MEAM (force field) run on NiPt [R-3m], +2% biaxial strain in the (0001) plane, other dimensions held finished: strain energy = 17.12 meV atom⁻¹, half-trace of the in-plane stress tensor (compression negative) = 9.749 GPa
Stillinger-Weber (force field) run on wurtzite ZnS [P63mc], -2.4% uniaxial strain along [11-20] finished: strain energy = 2.889 meV atom⁻¹, applied uniaxial stress (σ > 0 for tension) = -2.270 GPa
rev-vdW-DF2 run on Ga3N2Sb [P3m1], ε_biax = +1.5% in the (0001) plane finished: strain energy = 5.571 meV atom⁻¹, half-trace of the in-plane stress tensor (compression negative) = 3.589 GPa
DFT (PBE) run on ordered CuAl0.5Ga0.5O2 [P-3m1], ε_biax = -0.8% in the (10-10) plane finished: strain energy = 1.928 meV atom⁻¹, half-trace of the in-plane stress tensor (compression negative) = -3.316 GPa
DFT-LDA run on hexagonal zinc selenide, uniaxial strain ∥ [0001]: +1.6%, transverse dimensions constant finished: strain energy = 2.268 meV atom⁻¹, applied uniaxial stress (σ > 0 for tension) = 2.012 GPa
MACE-MPA-0 (machine-learned potential) run on NaAg4Br5 [C2/m], ε_biax = +0.8% in the (001) plane finished: strain energy = 0.399 meV atom⁻¹, half-trace of the in-plane stress tensor (compression negative) = 0.307 GPa
PET-OMat-S (machine-learned potential) run on MnIn2O4 [Fd-3m], ε_biax = +1.5% in the (001) plane finished: strain energy = 2.790 meV atom⁻¹, half-trace of the in-plane stress tensor (compression negative) = 2.163 GPa
DFT (PBE) run on ScIn3O6 [P-3m1], +0.8% uniaxial strain along [11-20] finished: strain energy = 0.294 meV atom⁻¹, applied uniaxial stress (σ > 0 for tension) = 0.933 GPa
DFT (PBEsol) run on InGa3N4 [Cm], -1.5% biaxial strain in the (100) plane finished: strain energy = 6.376 meV atom⁻¹, half-trace of the in-plane stress tensor (compression negative) = -5.626 GPa
MACE-MPA-0 (machine-learned potential) run on In2GeSiO7 [Cm], ε_biax = +0.8% in the (001) plane finished: strain energy = 0.839 meV atom⁻¹, half-trace of the in-plane stress tensor (compression negative) = 1.300 GPa
r2SCAN meta-GGA run on Sn3Ge4SeTe6 [Cm], ε_biax = -2% in the (001) plane finished: strain energy = 3.747 meV atom⁻¹, half-trace of the in-plane stress tensor (compression negative) = -0.943 GPa
MACE-MPA-0 (machine-learned potential) run on alpha-gallium(III) oxide, ε_biax = -0.8% in the (0001) plane finished: strain energy = 1.696 meV atom⁻¹, half-trace of the in-plane stress tensor (compression negative) = -3.445 GPa
MACE-MPA-0 (machine-learned potential) run on beta-Mg2P2O7 [C2/m], -1.6% biaxial strain in the (001) plane finished: strain energy = 3.319 meV atom⁻¹, half-trace of the in-plane stress tensor (compression negative) = -3.085 GPa
SevenNet-0 (machine-learned potential) run on TaNbVN3 [P3m1], +2.4% biaxial strain in the (0001) plane finished: strain energy = 24.68 meV atom⁻¹, half-trace of the in-plane stress tensor (compression negative) = 14.76 GPa
GFN1-xTB (tight binding) run on SnGe5 [Imm2], +1.6% biaxial strain in the (100) plane finished: strain energy = 4.992 meV atom⁻¹, half-trace of the in-plane stress tensor (compression negative) = 1.917 GPa
r2SCAN meta-GGA run on GeBi2Te4, atomically thin sheet, under an in-plane biaxial strain of +1.6% finished: strain energy = 3.939 meV atom⁻¹, average in-plane stress σ2D (+ tensile, − compressive) = 1.652 N/m